Calculated properties

Calculations on cubic Co3 Ni1 Si8 (space group Pm$\bar{3}$m, #221) (16 GPa) with GFN1-xTB (tight binding) yield a volume of 12.7 Å³ per atom.
Calculations on Hf3NbO8 (space group I-42m) with DFT-PBE yield a lattice constant a of 5.084 Å, a lattice constant c of 10.43 Å, a density of 9.322 g/cm³, a mean distance to the nearest neighbour of 2.041 Å, a shortest distance from Nb to its first shell of neighbours of 1.990 Å and a longest distance from Nb to its first shell of neighbours of 1.990 Å.